| Formula | Symmetry | System | Theory | Remark | Result |
|---|---|---|---|---|---|
| amorphous In-Ga-Zn-O (In:Ga:Zn = 10:1:1) | - | In atom (with a share of the trapped electrons; neighbours O at 2.08, 2.13, 2.20 and 2.24 Å; nearest metal Zn at 2.85 Å; 2.09 Å from the defect) at an O vacancy (charge 0; the missing O was bonded to 3 In; nearest metals In at 2.0 Å, In at 2.1 Å, In at 2.3 Å, In at 2.9 Å and Zn at 3.2 Å) | LAK ΔSCF on r2SCAN geometries | not checked against measurements; a learned potential made the glass; it may ionize in a larger cell | EB(In 3d) − ⟨EB(In 3d, defect-free film)⟩ -0.19 eV |
| the reaction SiHCl2* → SiCl2* + H* on Mo(321) | - | - | r2SCAN+rVV10//rev-vdW-DF2 | the same calculation in rev-vdW-DF2 missed its lab check; a reactant or product has no intact minimum; further bonds break past the saddle | Ea from the adsorbed reactant 0.11 eV |
| amorphous In-Ga-Zn-O (In:Ga:Zn = 3:1:2) | - | In atom (bonded to 5 O; to 6 O without the defect; 2.40 Å from the defect) at an O vacancy holding one H (charge +1; as H on metal; the missing O was bonded to 2 In and 1 Ga; nearest metals Ga at 1.8 Å, In at 2.2 Å, In at 2.4 Å, Ga at 3.4 Å and Zn at 3.5 Å) | DFT (r2SCAN) | such values missed their lab check, which had only other elements; a learned potential made the glass | nuclear quadrupole interaction constant C_Q(¹¹⁵In) -180 MHz; electric field gradient asymmetry parameter 0.23 |
| O vacancy near the amorphous ZrO2/amorphous Al2O3 interface | - | 0.1 Å into the amorphous Al2O3 from interface 1, total charge +2, reaction: H in the O vacancy + H on a nearby anion → the vacancy + H2 | HSE06 + transition-state theory with a kT/h prefactor | one path at one site in one model; not checked against measurements | log10 of the ZPE-corrected forward rate constant in s⁻¹ at 125 °C -1.7; log10 of the ZPE-corrected forward rate constant in s⁻¹ at 400 °C 4.5; decadic logarithm of the ZPVE-corrected rate constant of the reverse reaction in s⁻¹ at 125 °C 8.8; decadic logarithm of the ZPVE-corrected rate constant of the reverse reaction in s⁻¹ at 400 °C 10.7 |
| a shorted capacitor of wurtzite AlN (0001) between B-ended TiB2(0001) electrodes | - | 8 cation planes thick, AlB2-type TiB2 strained to fit the film, abrupt single-domain model | r2SCAN+rVV10 | not checked against measurements | out-of-plane electric field in the film (negative when opposite to the polarization) 7.0 MV/cm |
| reaction Al(CH3CH(CH2)CH3)2(N(CH3)2)* → Al(CH3CH(CH2)CH3)(N(CH3)2)* + CH3CH(CH2)CH3* on Al-terminated Al3Ta(110) | - | - | rev-vdW-DF2 | this method missed its lab check; the saddle is mainly another motion than the bond's breaking | Ea from the adsorbed reactant 0.09 eV; transition-state energy relative to the gas-phase reactant -2.01 eV |
| isolated neutral He–Nb atom pair | - | lowest-energy state found, zero impact parameter, as a function of c.m. collision energy | scalar-relativistic CCSD(T) | not checked against measurements | minimum interatomic separation R_min in a collision at 1000 eV 0.2592 Å; minimum interatomic separation R_min in a collision at 3000 eV 0.1461 Å |
| BaF2 surface with (111) orientation | - | top Ba atom (originally bonded to 7 F) carrying 1 CH3 (the surface has 1 F fewer), 1.48 nm² slab cell | r2SCAN+rVV10 | - | Ba Bader charge 1.69 e; total ligand charge from Bader analysis -0.79 e; outward displacement of the Ba atom 0.00 Å; shortest bond length between the Ba atom and the surface 2.63 Å; number of remaining Ba–surface bonds 6 |
| cubic ruthenium aluminide | #221 | step along [011] on the Al-terminated (100) surface, unreconstructed, one layer high, from the vicinal (6 -1 1) surface with terraces 12.6 Å wide, second lowest-energy edge termination in PBEsol at midway chemical potentials, whose least coordinated atom is Al with 4 neighbours, with 1 more Al atom per period than the crystal and its terraces would have, for the Al atom with 4 neighbours within 3.09 Å | DFT-PBEsol | - | outward relaxation perpendicular to the vicinal surface relative to the bulk-terminated position -0.29 Å; average relative bond-length change Δd/d_bulk -5.2 % |
| dissociation of gaseous Ag(OH) into Ag and OH | - | - | r2SCAN-D4//ωB97X-D3(BJ) | not checked against measurements | ΔE_diss(0 K) 2.32 eV |
| elementary step Mo(HBr)(NH)Br2* → Mo(NH)Br2* + HBr* on the Mo/N termination of β-Mo2N(001) | - | - | r2SCAN+rVV10//rev-vdW-DF2 | this method puts whole depositions too far uphill | ΔE_rxn (species adsorbed separately) -0.17 eV |
| polar o-phase (Pca21) ZrO2 (111) film with 5 layers of metal ions and vacuum on both sides | - | c as the polar axis, 2 O removed from each side per 46 Å² cell, 2 F added for every O removed | one-shot HSE06 on r2SCAN+rVV10 orbitals and geometries | not checked against measurements; includes the effect of the field from its faces' net charge; it may have no barrier to the lower form; only metastable | surface excess energy per unit area, averaged over the top and bottom surfaces and referenced to the crystal and free HF and H2O at 0 K -0.150 J m-2; E_form referenced to monoclinic P21/c bulk and free molecular HF and H2O at 0 K 19.6 meV per cation; E_sub per substitution of 2 F for one O on the pristine slab, using HF and producing H2O (negative when energetically favoured) -1.993 eV |
| polar o-phase (Pca21) Hf0.5Zr0.5O2 (110) film with 8 layers of metal ions and vacuum on both sides | - | c is the polar axis, cation planes alternate between Hf and Zr, in-plane strain +1.5% (biaxial), nothing adsorbed | PBEsol on r2SCAN+rVV10 geometries | not checked against measurements | surface formation energy (mean of both faces, relative to the equally strained crystal) 1.52 J m-2; ΔE vs. unstrained bulk m-phase (P21/c) 527.6 meV per cation; total energy of the uncleaved crystal at matching strain relative to that of undeformed monoclinic bulk (space group P21/c) 78.2 meV per cation; vacuum-level difference ΔE_vac between the two sides (absolute value) 0.00 eV |
| gas-phase dissociation Ir(C5Me5)(cod) → Ir(C5Me5) + cod | - | cod: 1,5-cyclooctadiene | r2SCAN-D4//ωB97X-D3(BJ) | not checked against measurements; a ground state's spin is unsure | ΔE_diss(0 K) 5.12 eV |
| α-cristobalite SiO2(101) with 4.9 single silanols per nm² | - | Cl atom (in AlCl3HHfO2; bonded to Hf; one of 2 alike) of the adsorbed product of the step Al-O-H* + HfCl4 → Al-O-HfCl3* + HCl (earlier: AlMe3 monomer binds at O-H and loses Me as CH4, then H2O replaces the grafted group's Me with OH, releasing CH4 (twice)), coverage 0.61 per nm² | r2SCAN+rVV10 | the product may have lower forms | Cl–Hf bond length 2.36 Å; perpendicular height above the outermost heavy atom of the adsorbate-free substrate 1.2 Å |
| SiBr2Cl adsorbate on a Mo/Si-terminated (110) slab of tetragonal MoSi2 | - | - | RPBE//rev-vdW-DF2 | the same calculation in rev-vdW-DF2 missed its lab check | energy of formation from HCl(g), SiH4(g), HBr(g) and H2(g) -2.98 eV |
| CH2CHCCH on the (10-15) surface of ruthenium | - | - | rev-vdW-DF2 | - | minimum bond length from adsorbed-species carbon to surface ruthenium 2.10 Å; maximum C–H bond distance in the adsorbate 1.11 Å; maximum C–C bond distance in the adsorbate 1.45 Å |
| SiO adsorbed on the Ni/Si-terminated NiSi(111) surface | - | - | detailed balance with unit sticking on optB88-vdW//rev-vdW-DF2 | the same calculation in rev-vdW-DF2 missed its lab check on binding energies | log₁₀ of the desorption rate coefficient in s⁻¹ at 200 °C -13.3; log₁₀ of the desorption rate coefficient in s⁻¹ at 300 °C -8.0; log₁₀ of the desorption rate coefficient in s⁻¹ at 400 °C -4.3 |
| amorphous TiO2 surface with an OH density of 4.1 nm⁻² | - | reaction O-H* + Ru(EtCp)2 → O-Ru(EtCp)* + EtCpH (Ru(EtCp)2 = bis(ethylcyclopentadienyl)ruthenium) at a full inhibitor layer of acetic acid (bound by AcOH + OH* → C2H3O2* + H2O; 4.1 per nm²), less one molecule per cell,, in-plane cell area 1.46 nm² | optB88-vdW//r2SCAN+rVV10 | not checked against measurements; one patch of a glass that a learned potential made; the separated products may be too high | overall reaction energy, separated reactants to separated products 1.43 eV |
| In-Zn-O in the amorphous phase (In:Zn at. ratio 1:5) | - | O atom (bonded to 3 Zn; to 4 Zn without the defect; 2.82 Å from the defect) at an O vacancy holding one H (charge +1; as H on metal; the missing O was bonded to 4 Zn; nearest metals Zn at 1.8 Å, Zn at 1.8 Å, Zn at 2.4 Å, Zn at 2.9 Å and Zn at 3.1 Å) | HSE06 on r2SCAN geometries | such values missed their lab check; a learned potential made the glass | ¹⁷O QCC (C_Q) -2.61 MHz |
| SnF4 surface with (001) orientation | - | reaction Sn(py)2* + 4 F* → Sn vacancy + SnF4(py)2(g) (py = pyridine) at a top Sn atom (originally bonded to 6 F), 1.65 nm² slab cell | RPBE//r2SCAN+rVV10 | not checked against measurements; a state may be metastable | E_des(etch product) 0.68 eV |
| bare Si(100), with buckled dimers (p(2×2)) | - | Cl atom (bonded to Si of the surface; one of 2 alike) of reacted GeCl4 (split into Cl2Ge (on Si) and 2 × Cl (on Si)), coverage 0.85 per nm² | HSE06 ΔSCF on r2SCAN+rVV10 geometries | not checked against measurements; other products may be lower | Cl 2p3/2 binding energy shift relative to Cl bonded to Ge in gas-phase GeCl4 -2.39 eV |
| the transition state of the gas-phase reaction Ru(cyclo[CHCHCHCHN])(EtCp) + Si(OH)(NH2)3 → Ru(OSi(NH2)3)(EtCp) + cyclo[CHCHCHCHNH] | - | singlet path; second reactant: a molecular model of a silanol on nitride; surface modeled: silicon nitride | ωB97X-D3(BJ) | another of the model's groups binds in the highest saddle, which may lie too low | length of the forming H–N bond 1.30 Å; Mayer's bond order for the nascent hydrogen-nitrogen bond 0.42 |
| cubic-derived (Fm-3m) HfO2 (111) film with 5 layers of metal ions and vacuum on both sides | - | at -3% biaxial strain, bare, held to its symmetry | one-shot HSE06 on r2SCAN+rVV10 orbitals and geometries | this method missed its lab check; keeps its phase only while its symmetry is held; the k-mesh can miss a band edge | ionisation energy I from bulk Ev (mean of top and bottom faces) 8.17 eV |
| Ta(NH3)I4* → Ta(NH2)I4* + H* on the N-terminated ε-TaN(10-11) surface | - | - | rev-vdW-DF2 | this method missed its lab check; only an estimate, as no saddle converged; further bonds break past the saddle | Ea from the adsorbed reactant 0.81 eV |
| one V atom on free-standing pristine graphene | - | - | HSE06+rVV10 on r2SCAN+rVV10 geometries | not checked against measurements; assumes that the spin changes freely | ΔE‡ for passage through the sheet, relative to the landing site 7.31 eV |
| amorphous In-Ga-Zn oxide (In:Ga:Zn = 1:1:2) | - | O atom (bonded to 2 Ga; to 1 In and 2 Ga without the defect; 3.54 Å from the defect) at an O vacancy (charge 0; the missing O was bonded to 2 In and 2 Zn; nearest metals Zn at 1.7 Å, In at 2.2 Å, In at 2.6 Å, Zn at 3.0 Å and Ga at 3.1 Å) | LAK on r2SCAN geometries | such values missed their lab check; a learned potential made the glass | ¹⁷O QCC (C_Q) -4.13 MHz |
| solid Mn(CO)5I | - | molecular crystal, space group Cmcm, 2 formula units per primitive cell | r2SCAN+rVV10//rev-vdW-DF2 | the same calculation in rev-vdW-DF2 missed its lab check on differences between like compounds; melting and decomposition are ignored | base-10 logarithm of the vapor pressure in Pa at -50 °C -2.7; base-10 logarithm of the vapor pressure in Pa at 0 °C 0.6; base-10 logarithm of the vapor pressure in Pa at 25 °C 1.9; base-10 logarithm of the vapor pressure in Pa at 50 °C 2.9; equilibrium sublimation temperature at p = 1 Torr 304 K |
| dissociation step SiI(a) → I(a) + Si(a) on PtSi(011) (Si-terminated, b < a < c) | - | - | rev-vdW-DF2 | not checked against measurements | ΔE_rxn (species adsorbed separately) -0.24 eV |
| amorphous InGaZnO4 of low density (5.53 g/cm³) | - | O atom (bonded to 3 In and 1 Ga; 3.38 Å from the defect) at interstitial H (charge -1; as H on metal; nearest metals In at 1.8 Å, In at 2.1 Å, Zn at 2.9 Å, In at 3.4 Å and In at 3.5 Å) | LAK on r2SCAN geometries | such values missed their lab check; a learned potential made the glass; usually not the lowest form at this charge | ¹⁷O QCC (C_Q) -2.67 MHz |
| SiCl2(CH3)2 on the (110) surface of tungsten | - | - | rev-vdW-DF2 | - | ΔZPE_ads 0 eV; net QTAIM charge on the adsorbate -0.06 e; work-function difference between the surface with and without the adsorbate, one adsorbate per 1.14 nm² -1.42 eV; highest adsorbate normal-mode frequency (harmonic approximation) 3038 cm-1 |
| Mo substituting for Hf in free-standing monolayer 1T-HfSe2 | - | - | rev-vdW-DF2 | depends on the cell's size; a lower bound, as the guest's own compounds aren't counted; not checked against measurements | formation energy of the neutral defect under Hf-rich conditions, with μ_Mo referenced to bcc Mo 3.52 eV; formation energy of the neutral defect under Se-rich conditions, with μ_Mo referenced to bcc Mo -0.30 eV |